Calculated properties

Q: What does RPBE + harmonic transition-state theory on rescaled rev-vdW-DF2 geometries and vibrations give for migration of the F atom deeper into Mo at its (111) surface (the most weakly bound atom of an adsorbed layer of 5.8 F atoms/nm² (3 per cell), with the others left on the surface, from its most stable site on the surface to that up to 2.15 Å deep) (remark: not checked against measurements; metastable, as a structure with another adatom moved lies lower; a lower route may have been missed)?
A: The log10 of the rate coefficient in 1/s at 200 °C is -50.0, the log10 of the rate coefficient in 1/s at 300 °C is -39.1 and the log10 of the rate coefficient in 1/s at 400 °C is -31.5.

Q: What does RPBE ΔSCF on r²SCAN+rVV10 geometries give for a surface Co atom (bonded to 9 Co, and to N of the adsorbate; 0.2 Å above the adsorbate-free surface's top heavy atom) beside intact adsorbed 1,2,4-triazole on clean Co(0001) (coverage 1.19 per nm²) (remark: its lab check passed, but had no case like this; its calibration, in a metal, may not carry over; about the mean of a spin-split line)?
A: The Co 2p3/2 BE (vs. E_F, one-point calibration to experiment) is 778.21 eV.

Task: estimate the r²SCAN+rVV10 result for a short-circuited ZrB₂(0001)/Hf₀.₅Zr₀.₅O₂(001)/ZrB₂(0001) capacitor with a polar Pca2_1 film and Zr-terminated electrodes (8 cation planes thick, ordered alloy, AlB2-type ZrB2 strained to fit the film, abrupt single-domain model, polarization counted from cubic fluorite, polarized from bottom to top, with one O moved from the film's outermost layer into the electrode at the top interface, one per 79 Å², neutral cell) (remark: not checked against measurements; the moved atom left the layer that it was put in; the film became distorted at an interface).
Answer: Bader electron transfer ΔN (defect → bottom-electrode atoms) -0.02, excess Bader electron count due to the defect, summed over the top electrode's own atoms -0.94, Bader charge of the displaced O -1.40 e and insertion depth of the moved O relative to the first metal plane of the electrode -1.32 Å

Q: What does PBEsol on HSE06 geometries give for a boron–hydrogen defect pair (B_Mg–Hᵢ) in rock-salt magnesia (charge +1, spin 1/2, about Cs symmetry, nucleus: O with 5 Mg at 1.99 to 2.07 Å, 2.79 Å from the atom with the most spin, mean of 2 alike) (remark: this charge is never the stable one)?
A: The isotropic hyperfine parameter a for ¹⁷O is -20.1 MHz, the anisotropic ¹⁷O hyperfine coupling constant b (A∥ = a + 2b) is -4.76 MHz, the quadrupolar coupling constant χ of oxygen-17 is 1.05 MHz and the site spin magnetisation (Voronoi-cell integration) is 0.030 electrons.

Task: estimate the r²SCAN+rVV10 result for a C atom (in C5H16NSi2; bonded to 3 H and Si; one of 5 alike) of reacted SiMe3(NHSiMe3) (split into C5H16NSi2 (on Pt) and CH3 (on Pt)) on clean Pt(111) (coverage 0.94 per nm²) (remark: other products may be lower).
Answer: bond length d(C-H) 1.09 Å, bond length d(C-Si) 1.88 Å and vertical offset Δz from the highest non-H atom of the pre-adsorption surface 3.5 Å

Task: estimate the PBEsol on r²SCAN+rVV10 geometries result for a short-circuited Mo(110)/wurtzite Al₀.₆₇Sc₀.₃₃N(0001)/Mo(110) capacitor (8 cation planes thick, ordered alloy with zigzag chains of the rarer cation, bcc Mo strained to fit the film, abrupt single-domain model, with 1 N removed and 1 O added for each outermost cation at its top interface, polarized toward the top interface) (remark: not checked against measurements).
Answer: electric field in the film perpendicular to the interfaces (positive in the polarisation direction) 0.1 MV/cm

Q: What does r²SCAN+rVV10 give for the band of the bend of IrH bonded to 9 Ir (the lower in wavenumber of 2 such; one mode per cell) at the reacting site after the step GeH4 → GeH3* + H* on clean Ir(111) (1.0 nm² cell) (remark: not checked against measurements; the product may have lower forms)?
A: The infrared intensity I_⊥ (per cell, field perpendicular to the surface plane) is 0.0 km/mol.

Q: What does r²SCAN on r²SCAN+rVV10 geometries give for a Ti atom (in C9H21O3Ti; bonded to 3 O, and to 3 O of the surface) of the adsorbed product of the step O-H* + Ti(OiPr)4 → O-Ti(OiPr)3* + iPrOH on hydroxyl-terminated beta-Ga₂O₃ (010) surface carrying 5.8 OH/nm² at terminal sites and 5.8 OH/nm² at bridging sites (coverage 0.73 per nm²) (remark: the product may have lower forms)?
A: The Bader effective charge of titanium in the ground state is 2.31 e, the Bader charge of Ti with the core hole (hole charge included) is 2.08 e and the Bader electron gain ΔN of the adsorbate in response to core ionization (overestimates the transferred charge) is 0.46.

Q: What does harmonic transition-state theory on optB88-vdW//rev-vdW-DF2 give for the reaction Rh(EtCp)(cod)* → Rh(cyclo[CH2CH2CHCHCH2CHCHCH])(EtCp)* + H* on Rh(111) precovered with 10.2 H per nm² (1.57 nm² cell, cod: 1,5-cyclooctadiene) (remark: the same calculation in rev-vdW-DF2 missed its lab check on clean surfaces' barriers; may be too fast, as any rise to the separated fragments isn't counted)?
A: The 200 °C forward rate constant, log10(k/s⁻¹) is 7.9, the 300 °C forward rate constant, log10(k/s⁻¹) is 8.7 and the 400 °C forward rate constant, log10(k/s⁻¹) is 9.3.

Task: estimate the DD-RSH-CAM result for a tin substitutional on sulfur (Sn_S) in galena (lead sulphide) (remark: a further charge may be stable; a charge may not be stable; a lower state may be missing; this method missed its lab check).
Answer: lowest thermodynamically stable charge state -2 e

Q: What does BEEF-vdW on rev-vdW-DF2 geometries give for an ordered monolayer of the amine C12H27N (R-NH2 → RNH2*, R = dodecyl) on bare ZrN(100) (4.77 molecules per nm², 1 per cell) (remark: not checked against measurements)?
A: The average reaction energy per adsorbate (uncoated surface and gas as reference, negative = favourable) is -1.48 eV and the bare-surface work function Φ_0 is 2.72 eV.

Task: estimate the r²SCAN+rVV10//rev-vdW-DF2 result for the surface reaction SiH₂Cl₂* → SiHCl₂* + H* on the silicon-terminated (111) face of C54-phase TiSi₂ at an initial CH₃CH(CH₃)O coverage of 4.4 per nm² (1.36 nm² cell) (remark: the same calculation in rev-vdW-DF2 missed its lab check on clean surfaces' barriers; the layer has a lower arrangement that the search missed; the surface itself rearranges; counts from the reactant's rearranged layer; the top may be too high, as its layer is in a higher form than the reactant's; the search may have missed a lower arrangement of the layer; getting through the layer probably has a higher barrier).
Answer: TS energy vs. gas-phase reactant 0.89 eV

Q: What does r²SCAN molecular dynamics give for one impact of a neutral 50 eV Ar atom on Si(111) fully capped with H on top Si sites, 7.8 nm⁻² of which have been exchanged for F (incident along the normal, on a line that passes 1.72 Å from F 1.6 Å above the top and 1.72 Å from Si at the top, slab at 0 K, depths below the host's highest atom, negative above it) (remark: the slab is thin for this impact; one trajectory, not a mean)?
A: The projectile depth d(t = 27.7 fs) is -0.44 Å, the projectile depth d(t = 28.7 fs) is -0.35 Å, the projectile depth d(t = 115.2 fs) is 1.48 Å, the projectile depth d(t = 212.3 fs) is 1.78 Å, the projectile depth d(t = 338.3 fs) is 1.79 Å and the projectile depth d(t = 506.3 fs) is 1.17 Å.

Task: estimate the PBE0-D3(BJ) on r²SCAN+rVV10 geometries result for the reaction Si-O + CH3OH → Si-OCH3 + H-O of one molecule with one Si-O bond in amorphous silicon oxycarbide with 9% C and no H (modelled as Si42C10O64) (lowest found in a search over such bonds) (remark: the same calculation in r2SCAN+rVV10 missed its lab check on reaction energies; the glass is a bond-switching model).
Answer: reaction energy relative to the gas-phase molecule and the pristine glass (negative = exothermic) -1.84 eV

Q: What does HSE06 on r²SCAN geometries give for an O atom (bonded to 1 In and 2 Ga at 1.84 to 2.16 Å) in amorphous InGaZnO4 (cooled at 3 K/ps) (defect-free, quenched sample 6) (remark: such values missed their lab check; a learned potential made the glass)?
A: The ¹⁷O QCC (C_Q) is 6.06 MHz.

Task: estimate the CCSD(T)//ωB97X-D3(BJ) result for the gas-phase ligand-exchange reaction Pt(CH₂CHCH₂)₂ + Ga(CH₃)₃ → Pt(CH₂CHCH₂)(CH₃) + Ga(CH₂CHCH₂)(CH₃)₂ (remark: not checked against measurements).
Answer: Δ_rH(298 K) 125.0 kJ/mol